Calculated properties

We ran GGA-PBE on In incorporated on the Ge sublattice (In(Ge)) in ordered Ge1.5Si1.5N4 [R3] (1 in 6) and found that its a-axis length is 9.529 Å, its c is 5.859 Å, its average nearest-neighbor distance at the 4-coordinate dopant site is 2.077 Å and its relative variation of the volume per atom is 3.473 %.
We ran GGA-PBE on Zr substituting for Hf in D023 HfAl3 [I4/mmm] (25% Zr) and found that its N(E) within ~0.4 eV of EF is 0.300 states/eV per atom.